Calculated properties

* C54 TiSi2(001)/TiN(111) (N-terminated) coincidence interface with Ti at a substitutional Si site, antisite coverage of one per 1.38 nm², surface unit cells matched 7:19, relative rotation 4.2°, -3.1% and -3.6% strain on TiN, a < b < c setting: r²SCAN (remark: this method missed its lab check; an idealized interface, with no sites tried inside the TiN; the fracture surfaces are metastable; the host has moments that may be an artifact; the conductor would break within itself first) Rice–Wang ΔW_sep per antisite atom (TiN fracture surface, < 0 embrittling) -1.70 eV, ΔW_sep per area (antisite on the TiN fracture surface) -0.20 J/m2
* Al in place of an interfacial Sc atom in the Al3Sc(111)/Ru(0001) coincidence cell, antisite density one per 0.87 nm², 3:13 coincidence cell, 16.1° rotation, Ru strained by 2.7% and 2.7%: RPBE (remark: the same calculation in r2SCAN missed its lab check; an idealized interface, with no sites tried inside the Ru; the conductor would break within itself first) ΔW_sep per antisite (Rice–Wang, antisite on the Ru fracture surface, negative if embrittling) 0.70 eV